Computed values

monoclinic Cs₃LaPu₂Se₆ in #12
functional: r2SCAN+rVV10
mean Bader charge (Cs): 0.77 e
mean Bader charge (La): 1.85 e
mean Bader charge (Pu): 1.75 e
mean Bader charge (Se): -1.28 e